DFT results

gas-phase dissociation AlMe(NHtBu) → Al(NHtBu) + CH3 by CCSD(T)//ωB97X-D3(BJ) (remark: not checked against measurements) => bond dissociation energy (BDE) at 0 K 1.64 eV
amorphous form of InGaZnO₄, Ga atom (bonded to 4 O at 1.82 to 1.87 Å), defect-free, melt-quenched sample 8 by r2SCAN with semicore states (remark: such values missed their lab check; a learned potential made the glass) => ⁷¹Ga NMR quadrupolar coupling parameter C_Q 14.7 MHz
non-crystalline In-Ga oxide of metal composition In:Ga = 1:5, O atom (bonded to 3 Ga at 1.80 to 1.93 Å), defect-free, melt-quenched sample 1 by LAK on r2SCAN geometries (remark: such values missed their lab check; a learned potential made the glass; the sign means little, as η is near 1) => ¹⁷O NMR quadrupolar coupling parameter C_Q -4.96 MHz
SiH2SiH2 adsorbed on Mo(111) by rev-vdW-DF2 => minimum adsorbate–surface Si–Mo distance 2.55 Å, minimum adsorbate–surface H–Mo distance 1.94 Å, maximum Si–H bond distance in the adsorbate 1.62 Å, d(Si–Si) in the adsorbate 2.50 Å
alpha-quartz O₂Si, Al_Si-N_O pair, charge 0, spin 1, about C1 symmetry, nucleus: N with 1 Si at 1.77 Å and 1 Al at 1.93 Å, part of the defect and with the most spin by r2SCAN on HSE06 geometries => ¹⁴N quadrupole coupling constant e²qQ/h -5.15 MHz, Voronoi spin population of the atom 1.758 electrons
Ru(0001), with a quarter layer of O in hcp hollows (2×2), C atom (bonded to H, C and S, and to O of the surface) of intact adsorbed thiophene, coverage 0.99 per nm² by r2SCAN on r2SCAN+rVV10 geometries (remark: partly dissociated, with a bond stretched by over 18%; a bond of the surface opens) => atoms-in-molecules (AIM) charge on C in the ground state 0.71 e, Bader charge on C in the core-hole state, including the charge of the hole -0.36 e, screening electrons gained by the adsorbate with the core hole (Bader count, which overstates charge transfer) 1.28
a-InGaZnO (In:Ga:Zn = 10:1:1), O atom (bonded to 3 In and 1 Zn; 3.17 Å from the defect) at an O vacancy holding two H (charge +2; as one H on metal and a hydroxyl; the missing O was bonded to 2 In, 1 Ga and 1 Zn; nearest metals In at 2.1 Å, Zn at 2.2 Å, In at 2.2 Å, Ga at 2.4 Å and Ga at 3.7 Å) by HSE06 on r2SCAN geometries (remark: such values missed their lab check; a learned potential made the glass; the sign means little, as η is near 1) => ¹⁷O NMR quadrupolar coupling parameter C_Q 1.60 MHz
reaction AlCpI* → Al(Cp)* + I* on Al/Co-terminated CoAl(110) by r2SCAN+rVV10//rev-vdW-DF2 (remark: this method puts whole depositions too far uphill; the slab's lower magnetic state isn't used) => ΔE of reaction with adsorbates at infinite separation -0.25 eV
Ca-doped, O-deficient tetragonal HfO₂ (P42/nmc) with Ca on 3.12% of cation sites and compensating vacancies on 1.56% of O sites, +1% biaxial strain relative to the polar phase's (111) plane, lowest-energy orientation for this phase, one Hf₃₁CaO₆₃ SQS cell by LDA (remark: not checked against measurements; the tetragonal cell is distorted, and is tetragonal only on average) => theoretical band gap (counting any defect levels) 4.29 eV
Si (#227), Si-site Hf at the (111) ESF, net charge 0 e by r2SCAN (VASP) => V_rel (far from the fault) 14.6 Å³
hydroxylated monoclinic HfO2(001), with 7.6 bridging OH per nm², reaction O-H* + InMe3 → O-InMe2* + CH4 (first ligand exchange), lateral cell size 1.06 nm² by HSE06-D3(BJ)//r2SCAN+rVV10 (remark: r2SCAN+rVV10 missed its lab check on barriers) => E_act (adsorbed reactants → TS) 0.59 eV, saddle-point energy relative to the reactant asymptote -0.69 eV, reverse energy barrier from the product state before desorption 1.73 eV, overall energy barrier including desorption (largest rise from any state to a subsequent one) 0.59 eV
o-Hf₀.₂₅Zr₀.₇₅O₂ (Pca2₁, polar) with 4.69% of O sites vacant and uncompensated, zero external stress, random alloy modelled by one Zr₂₄Hf₈O₆₁ SQS by LDA (remark: not checked against measurements) => orientationally averaged static dielectric constant, clamped cell 23.7, one third of the trace of the optical dielectric tensor 6.27, static k value along the long a-axis at fixed strain 21.4, clamped static relative permittivity along b 25.6, low-frequency dielectric constant along [001], the polar axis, at constant strain 24.1
C₂H₄ adsorbed on Ir(111) already carrying 3.9 C adatoms per square nanometre, lateral cell area: 1.03 nm² by rev-vdW-DF2 (remark: this method missed its lab check on clean surfaces; the search may have missed a lower arrangement of the layer) => adsorption energy E_ads (negative = bound) -1.14 eV, weakening of adsorption relative to the clean surface (positive if weaker) 0.24 eV
perovskite-phase BaTiO₃, (110) epilayer, -2% equibiaxial strain, Amm2, pseudocubic axes chosen so that a ≤ b by LDA (remark: not checked against measurements) => lattice constant a 3.935 Å, b-axis lattice constant 3.935 Å, unit-cell dimension c 3.869 Å, V/Z 59.87 Å³, average bond angle at the anions bridging octahedra 174.9 °, maximum deviation of the cell angles from 90° 1.9 °
gaseous PH(NMe2)⁺, singlet, cation of: (dimethylamido)hydridophosphorus by ωB97X-D3(BJ) => Hirshfeld charge on P 0.51 e, partial charge (Hirshfeld) of the lone H on central P 0.05 e, NMe₂ fragment Hirshfeld charge 0.44 e
Ge, Sb_Ge-V_Ge pair, total magnetic moment 1 μB for q = 0 and 2 μB for q = -1 by HISS (remark: the spin is unsure; the carrier changes its orbital on the way; from an extrapolated curve; such barriers missed their lab check, and real ones can be far lower) => classical electron-capture energy barrier from the crossing of the configuration-coordinate curves, initial charge 0 1.42 eV, hole capture barrier Eb (classical, CCD, initial charge state q = -1) 0.09 eV
AlN, Ga_Al-V_N pair, charge +1, atom: Al with 3 N at 1.86 to 1.87 Å, 2.0 Å from the defect by r2SCAN ΔSCF (remark: such values missed their lab check, which had only other elements) => Al 2p core-electron binding energy shift (ΔCEBE) relative to the pristine lattice 0.79 eV, initial-state term of ΔEB(Al 2p) (defective minus perfect crystal) 1.16 eV, final-state contribution to the Al 2p core-level shift relative to the perfect crystal -0.37 eV
N on Si's site near the interface of pseudomorphic Si0.75Ge0.25 on Si(001), 3.7 Å into the Si from interface 1 by TASK (remark: one site in one model; shallow levels aren't counted) => stable defect charge at EF − EV = 0, with EV that of Si₀.₇₅Ge₀.₂₅ 0.00 e, stable charge state for the Fermi level at the Si₀.₇₅Ge₀.₂₅ conduction band minimum -1 e
the aqueous cleavage of the Ge-N bond of Ge(OH)3-NHGe(OH)3 (a cluster model of the oxidised surface of a nitride of Ge) by H3PO4, 3 further explicit waters, etchant at 1 mol/L, associative path by ωB97M-V/SMD//B3LYP-D4 (remark: this method missed its lab check) => contribution of the gas-phase electronic energy to Δ‡G at T = 25 °C 13.3 kJ/mol, implicit solvation term in ΔG‡ (25 °C) 9.2 kJ/mol, zero-point component ΔE_ZPE of the Gibbs activation energy at 25 °C -6.1 kJ/mol, thermal enthalpy contribution to the Gibbs free energy of activation at 25 °C 0.8 kJ/mol, entropic contribution (−TΔS‡) to the Gibbs free energy of activation at 25 °C -1.7 kJ/mol
hydroxylated anatase TiO₂(001) surface (4.7 terminal OH/nm²), C atom (bonded to 3 H and C; 2.2 Å above the adsorbate-free surface's top heavy atom) of intact adsorbed iPrOH, adsorption density 0.78 nm⁻² by r2SCAN+rVV10 (remark: the real surface's full reconstruction is left out) => d_C-H 1.09 Å, d_C-C 1.51 Å
AlAs, Oᵢ, with 1 × 10²⁰ cm⁻³ of charge-neutral defects by PBEsol (partly with r2SCAN force constants) + T-matrix and Boltzmann transport (remark: the same calculation in r2SCAN missed its lab check; from a small supercell, whose images affect the defect strongly; rough, as an atom is too loosely held to be harmonic) => lattice thermal conductivity at room temperature with defect scattering from force-constant changes only (defect mass neglected) 40.2 W/m·K
alpha-Al₂O₃, V_Al, charge -2, spin 1/2, about C1 symmetry, nucleus: Al with 6 O at 1.84 to 1.99 Å, 1.99 Å from the atom with the most spin by DD-PBE0 on HSE06 geometries => ²⁷Al quadrupolar coupling constant 4.83 MHz, Voronoi spin population of the atom -0.006 electrons
polar orthorhombic (Pca21) ZrO₂ with Ba on 3.12% of the cation sites and compensating vacancies on 1.56% of the O sites, +3% biaxial strain relative to the polar phase's (001) plane, lowest-energy orientation for this phase, one Zr₃₁BaO₆₃ SQS cell by r2SCAN+rVV10 => average effective coordination number of Ba 6.8, mean bond length of barium atoms 2.621 Å, average effective coordination number of Zr 6.3, mean bond length of zirconium atoms 2.149 Å, average effective coordination number of O 3.2, mean bond length of oxygen atoms 2.150 Å
S₃SeZn₄ (#215), As_Se, alloy with an ordered atomic arrangement by r²SCAN (remark: the spin is unsure) => number of unpaired electrons in the 0 charge state 1, number of unpaired electrons in the -1 charge state 0.0
bare (1̄11)-oriented monoclinic ZrO₂ surface, ordered monolayer of the alcohol C18H38O (R-OH → RO* + H*, R = octadecyl, H* on a surface anion), packing density 2.25 molecules/nm², 1 per supercell by rev-vdW-DF2 (remark: this kind of calculation missed its lab check) => d_SAM (top uncoated-surface atom to top adsorbate atom, excl. H) 10.3 Å
pair of neutral Be and Ga atoms in vacuum, best candidate found for the electronic ground state by scalar-relativistic r2SCAN => energy spacing of the two most stable electronic configurations identified at an interatomic distance of 1.6 Å 0.79 eV, energy spacing of the two most stable electronic configurations identified at an interatomic distance of 1.8 Å 0.12 eV, energy spacing of the two most stable electronic configurations identified at an interatomic distance of 2 Å 0.38 eV, energy spacing of the two most stable electronic configurations identified at an interatomic distance of 2.2 Å 0.51 eV
bare (110) face of tungsten, Mo(CO)6 adsorbed on a full inhibitor layer of acetylacetone (enol) (bound by Hacac → C5H7O2* + ½ H2; 2.7 per nm²), slab cell with a surface area of 1.48 nm² by r2SCAN+rVV10 (remark: not checked against measurements) => non-dissociative adsorption energy (negative if bound) -0.43 eV
gas-phase reaction TeHPh → TeH + Ph by CCSD(T)//PBE0-D3(BJ) (remark: not checked against measurements; spin-orbit coupling is treated only roughly) => bond dissociation enthalpy (BDE) at 298 K 265.4 kJ/mol
single S_Si defect 1.9 Å beneath the Si-terminated TaSi₂(101̄2) surface by rev-vdW-DF2 (remark: this method missed its lab check on pure metals) => E_sub (S from H₂S(g) − H₂(g), Si to Si(s)) 0.08 eV, segregation energy ΔE_seg referenced to a like site 4.2 Å beneath the surface (negative values favour this site) -0.42 eV
SiO2 on Si(001) under 1.5% biaxial tension, Si atom (bonded to 1 O at 1.68 Å and 3 Si at 2.33 to 2.40 Å; 2.0 Å into the Si from the interface) in a stack by PBEsol ΔSCF on HSE06 geometries (remark: atoms' shifts narrowly missed their lab check; one small model of the interface; the frozen core made Si's shifts 12% too large in test molecules) => EB − ⟨EB⟩ for Si 2p (average taken inside the Si layer) 0.64 eV, initial-state (IS) term of the Si 2p core-level shift (CLS) with the mean line inside the Si taken as zero 0.33 eV, Si 2p final-state shift vs. the mean BE inside the Si layer 0.31 eV
amorphous In-Zn oxide (In:Zn = 1:3), Zn atom (bonded to 4 O; 2.58 Å from the defect) at interstitial H (charge -1; as H on metal; nearest metals Zn at 1.6 Å, Zn at 1.7 Å, Zn at 2.6 Å, Zn at 2.6 Å and Zn at 2.8 Å) by r²SCAN (remark: such values missed their lab check; a learned potential made the glass; usually not the lowest form at this charge; includes a lasting rearrangement of the glass) => nuclear quadrupole coupling constant C_Q of ⁶⁷Zn -21.8 MHz, electric-field-gradient (EFG) asymmetry η 0.89
Rh (#225), isolated 1.21 nm thick (110) slab, thickness 9 ML, temperature 300 K, current direction [11̄0], resolved by atomic-sphere weights by r²SCAN (remark: magnetic here, unlike the bulk, perhaps spuriously; functionals differ widely on its moments) => G_layer/G_total (ballistic, layer 1 from the top) 11.8 %, G_layer/G_total (ballistic, layer 2 from the top) 11.2 %, G_layer/G_total (ballistic, layer 3 from the top) 10.7 %, G_layer/G_total (ballistic, layer 4 from the top) 10.8 %, G_layer/G_total (ballistic, layer 5 from the top) 11.0 %